rev-vdW-DF2 gives SiH3CH3 on the Si-terminated RhSi(011) surface (MnP type, axes b < a < c) with a precoverage of 20.2 Rh per nm² (1.58 nm² cell) (remark: it may split as it lands) a minimum adsorbate–surface Si–Rh distance of 2.24 Å, a minimum adsorbate–surface H–Rh distance of 1.71 Å, a C–H bond distance in the adsorbate of 1.10 Å, a C–Si bond distance in the adsorbate of 1.86 Å and a r_max(Si–H), adsorbate-internal bonds of 1.74 Å. HSE06 on r2SCAN geometries predicts that a Ga atom (bonded to 4 O; 2.88 Å from the defect) at an O vacancy holding one H (charge +1; as H on metal; the missing O was bonded to 2 Ga and 1 Zn; nearest metals Ga at 1.7 Å, Zn at 3.0 Å, Ga at 3.0 Å, Ga at 3.2 Å and Ga at 3.5 Å) in gallium zinc oxide (amorphous, 2 Ga per 1 Zn) (remark: such values missed their lab check; a learned potential made the glass; includes a lasting rearrangement of the glass) has a C_Q (e²qQ/h) of ⁷¹Ga of 15.8 MHz.